Computed values

Compound & System & Method & Remark & IR band intensity per simulation cell (electric field along the surface normal) [km/mol] \\
\hline
β-Si3N4(0001) with surface densities of 6.0 nm⁻² for NH2 and 6.0 nm⁻² for NH & band of the rock of NH2 bonded to Si (the lower in wavenumber of 2 such; 2 modes per cell) at the reacting site after the step N-H* + MoCl5 → N-MoCl4* + HCl, 1.5 nm² surface cell & DFT-PBEsol & not checked against measurements; other bonds also changed, which the equation doesn't show; the product may have lower forms & 1.1 \\
α-cristobalite SiO2(101) surface with 4.9 single silanol groups per nm² & band of the C-C stretch of CH bonded to two C and Ru (the lower in wavenumber of 2 such; one mode per cell) at the reacting site before the step O-Ru(C5H5)* + H2O + H2O → O-Ru(OH)* + CpH + H2O (earlier: RuCp2 binds at O-H and loses Cp as CpH), 1.6 nm² surface cell & DFT-PBEsol & not checked against measurements & 6.7 \\
clean (2 × 1) Si(001) surface & band of the Si-H stretch of SiH2 bonded to C and Ge (2 modes per cell) at the reacting site after the step SiH3CH3(g) → SiH2CH3* + H* (at the two atoms of one dimer (bare Si and bare Ge)), 2.4 nm² surface cell & r2SCAN+rVV10 & not checked against measurements; the product may have lower forms & 25 \\